Calculated properties

NSc2Zr [Immm, No. 71] | HSE03 | DOS near EF (about ±0.2 eV) 0.672 states/eV per atom | Fermi velocity averaged over the Fermi surface 3.217 10⁵ m/s
Cl2Se2Th [C2/m, No. 12] | r2SCAN+rVV10 (remark: doubtful: it includes the strain energy of another functional's geometry) | E_form -1.89 eV atom⁻¹
Ge2Ti2Y [I4/mmm, No. 139] | HSE06 | V/N 19.1 Å³ per atom
VIr [P21/m] | LDA (remark: doubtful) | E_form -0.48 eV atom⁻¹
Hg2PbS4Zn [R3m, No. 160] | r²SCAN | reciprocal of the direction-averaged inverse hole effective mass 0.371 m0
BCo [P63/mmc, No. 194] | r2SCAN+rVV10 | DOS near EF (about ±0.2 eV) 0.180 states/eV per atom | Fermi velocity averaged over the Fermi surface 5.545 10⁵ m/s
CsHSe [P21/m, No. 11] | BEEF-vdW | V/N 37.0 Å³ per atom
Al2H2Sr [P-3m1, No. 164] | PET-OMAD-S (machine-learned potential) | elastic stiffness coefficient c44 39.96 GPa | νH 0.177 | longitudinal acoustic velocity (polycrystalline average) 5.441 km/s | speed of sound (shear waves, polycrystal) 3.409 km/s | elastic-constant Debye temperature TD 443.9 K
PV [P-6m2, No. 187] | WC (remark: doubtful: the average over energy may be far from the value at the Fermi level itself, and can even change the other way) | DOS near EF (about ±0.4 eV) 0.503 states/eV per atom
CdPbSe4Sn2 [P2/m, No. 10], +0.75% uniaxial strain along [100] | r²SCAN | calculated energy band gap 0.00 eV
NbO5V [Ama2, No. 40], +3.6% biaxial strain in the (001) plane, other dimensions held | HSE06 | calculated energy band gap 3.32 eV
La2S3 [R-3, No. 148] | PBEsol | lowest q = 0 optical phonon frequency ν_opt (minus sign if imaginary) 68.10 1/cm | mean clamped-ion dielectric constant 5.656 | directionally averaged long-wavelength refractive index 2.378 | optical anisotropy Δn (ne − no) -0.171 [experiment: La2S3 (γ, Th3P4-defect structure, I-43d): electronic permittivity = 7, refractive index = 2.8 (at 550 nm)]